DFT results

CaAl2O4 in P21/m by r²SCAN => density 3.48 g/cm³, cohesive energy 6.26 eV/atom [experiment: CaAl2O4 (orthorhombic): density = 2.98 g/cm³ (single crystal)]